Computed values

r²SCAN+rVV10 gives KAgCd2Br6 (space group C2/c) a V/N of 33 Å³/atom.